Computed values

compound	symmetry	method	closest Si–P contact distance [Å]	closest Al–P contact distance [Å]	first-neighbor distance r(Si–Si) [Å]
AlSiP	P3m1	r²SCAN	2.29	2.35	2.36